Computed values

According to PBEsol, the band of the rock of CH3 bonded to N (the 3rd highest in wavenumber of 3 such; 6 modes per cell) at the reacting site after the step O-H* + Hf(NMe2)4 → O-Hf(NMe2)3* + HNMe2 on β-Si₃N₄(0001) with 6.0 OH/nm² and 6.0 NH/nm² (1.5 nm² cell) (remark: not checked against measurements; the product may have lower forms; rough, from few k-points) has an infrared intensity per cell, sum of the two in-plane polarizations of 6.4 km/mol. According to HSE06, substitutional Cd on the B site (Cd_B) in freestanding monolayer h-BN (remark: a charge is only barely stable; such values missed their lab check) has a charge-state transition level (+1/0) referenced to the VBM of 0.11 eV and a vacuum-referenced (+1/0) charge transition level of -6.45 eV. At the HSE06 level, a Ga vacancy near the interface of SiO₂ on the polar faces of GaN (3.9 Å into the GaN from interface 2, the N face, (000-1), of GaN against SiO2, at a site bonded to 4 N) (remark: one site in one model; the defect moves or rebonds away from this site; this method missed its lab check) shows a one third of the trace of the 14N hyperfine tensor A, atom with the most spin, charge state +4 of 34.0 MHz. At the rev-vdW-DF2 level, the band of the bend of OH bonded to Al and In (the higher in wavenumber of 2 such; one mode per cell) at the reacting site after the step O-H* + AlMe3 → O-AlMe2* + CH4 on amorphous InGaZnO₄ surface model (OH coverage = 6.9 nm⁻²) (1.2 nm² cell) (remark: such values missed their lab check in r2SCAN+rVV10; one small patch, and a learned potential made the glass; the product may have lower forms) shows a harmonic vibrational frequency of 788 cm⁻¹. According to r2SCAN, the Si adatom on Mo/Si-terminated C11b MoSi2(110) (ideal cut) (remark: not checked against measurements; this ideal face wouldn't be stable in equilibrium; may not be converged with the cell's size) has an E_f^eff at 300 °C (relative to stoichiometric bulk) of -0.38 eV. At the G0W0@ωB97X-D3(BJ)//ωB97X-D3(BJ) level, gaseous 4-CF3C6H4NH2 (name: 4-(trifluoromethyl)aniline) shows an electron binding energy of occupied level 7, numbered downward from the highest with degenerate levels taken together of 14.7 eV, an electron binding energy of occupied level 8, numbered downward from the highest with degenerate levels taken together of 14.9 eV, an electron binding energy of occupied level 9, numbered downward from the highest with degenerate levels taken together of 14.9 eV, an electron binding energy of occupied level 10, numbered downward from the highest with degenerate levels taken together of 15.1 eV, an electron binding energy of occupied level 11, numbered downward from the highest with degenerate levels taken together of 15.3 eV and an electron binding energy of occupied level 12, numbered downward from the highest with degenerate levels taken together of 15.9 eV. At the optB88-vdW on rev-vdW-DF2 geometries level, an ordered monolayer of the alcohol C10H5F17O (R-OH → RO* + H*, R = 1H,1H,2H,2H-perfluorodecyl, H* on a surface anion) on bare (101̄0)-oriented GaN surface (2.03 molecules per nm², 1 per cell) (remark: not checked against measurements) shows a SAM formation energy per molecule vs the unfunctionalized surface and gas-phase precursor (negative if exothermic) of -3.71 eV. According to r2SCAN+rVV10 with HSE06 band edges, indium-site cadmium (CdIn) in InSb-I (in the growth that favours it most, with chemical potentials relative to the elements of -0.16 eV for Cd and -0.41 eV for In) (remark: an unsure finite-size correction; not checked against measurements) has an E_f(q = -1, EF = E_VBM) of 0.58 eV and a midgap formation energy of 0.40 eV. At the HISS level, a complex of one oxygen vacancy and 2 hydrogen atoms near the interface of amorphous HfO₂ on single-layer MoS₂ (1.1 Å into the amorphous HfO2 from interface 1) (remark: one site in one model; one charge is only metastable; the passivant doesn't stay bonded at the defect; the defect moves or rebonds away from this site; the same calculation in HSE06 missed its lab check) shows an ε(+4/+2) − E_VBM (monolayer MoS₂) of 2.29 eV. At the LAK on r2SCAN geometries level, an O atom (bonded to 3 Ga and 1 Zn at 1.96 to 2.08 Å) in amorphous gallium zinc oxide with an atomic Ga:Zn ratio of 5:1 (defect-free, quenched sample 3) (remark: such values missed their lab check; a learned potential made the glass) shows a ¹⁷O quadrupolar coupling constant C_Q of 1.80 MHz. According to r2SCAN with HSE06 band edges, a silver atom occupying a cerium lattice site in ceria (CeO2) (Fm-3m) (remark: less sure for a partly filled d or f shell; r2SCAN misplaces the host's 4f levels; the host's gap may be too narrow) has a charge-state transition level (+4/-1) referenced to the VBM of 1.08 eV and a charge-state transition level (+4/-1) under the CBM of 2.55 eV. At the r2SCAN+rVV10 level, a single cobalt adatom on Ru(0001) whose surface layer is a quarter Mo (remark: this method missed its lab check on metal adatoms; the added element's arrangement is assumed) shows an atomic adsorption energy with respect to the isolated atom (negative means binding) of -4.171 eV.